Simulation summary

When a (100) slab of Mg3Zn2O5 in C2/m (8.7 Å thick layer) is calculated with GGA-PBE, the IP is 4.3 eV.
We ran PBE0@PBE on a (100) slab of PbSnSe2 in P4/nmm (6.5 Å thick layer) and found that its IP is 5.1 eV.
We ran GGA-PBEsol on a (11-20) slab of SiGe in P3m1 (hydrogen-terminated film, 5.9 Å thick) and found that its IP is 4.7 eV.
We ran HSE06@PBE on a (001) slab of LiAgF4 in P21/c (8.1 Å thick layer) and found that its IP is 10.6 eV.
When a (100) slab of CuBiOTe in P4/nmm (8.1 Å thick layer) is calculated with DFT-LDA, the IP is 4.1 eV.
When the (11-20) surface of InGaN2 in P3m1 (8.4 Å film) is calculated with WC, the IP is 5.3 eV.
When a 2D sheet of Hf2S3Se in Cm (1 monolayer) is calculated with r2SCAN+rVV10, the IP is 6.3 eV.
When the (11-20) surface of GaAlSb2 in P3m1 (6.6 Å film) is calculated with PBE0@PBE, the IP is 5.7 eV.